Computed values

VO(AsO4) [P4/n] / r²SCAN+rVV10 / shear modulus μ 46 GPa / tensile modulus 107 GPa
Mo2Si2O7 [C2/m] / r²SCAN+U / shear modulus μ 73 GPa / tensile modulus 194 GPa
Hf8CrB18 [R-3m] / r2SCAN meta-GGA / shear modulus μ 238 GPa / tensile modulus 540 GPa
Rb2BaTe2O8 [R-3m] / r2SCAN meta-GGA / shear modulus μ 16 GPa / tensile modulus 41 GPa
Na2CdOF2 [I4/mmm] / r²SCAN+rVV10 / shear modulus μ 43 GPa / tensile modulus 111 GPa
Co6Rh4Pd9Sn [P4/mmm] / r2SCAN meta-GGA / shear modulus μ 69 GPa / tensile modulus 185 GPa
Y12FeCo4Pb [Immm] / r2SCAN meta-GGA / shear modulus μ 32 GPa / tensile modulus 81 GPa
CaMn2Fe14O24 [C2/m] / r²SCAN+U / shear modulus μ 72 GPa / tensile modulus 187 GPa
Fe2Ga3 [P-3m1] / r2SCAN meta-GGA / shear modulus μ 60 GPa / tensile modulus 152 GPa
chalcopyrite CuBS2 / r2SCAN meta-GGA / shear modulus μ 69 GPa / tensile modulus 175 GPa
Cr5Po2Te6 [P-3m1] / r2SCAN meta-GGA / shear modulus μ 22 GPa / tensile modulus 57 GPa
orthorhombic GeS / r²SCAN+rVV10 / shear modulus μ 24 GPa / tensile modulus 56 GPa